* Au4In2Rb (I4/mcm, #140): r2SCAN N(EF) 0.28 per eV per atom
* K2O8Ru3 (C2/m, #12), 99Ru Mössbauer parameters: r2SCAN average isomer shift relative to Ru metal -0.09 mm/s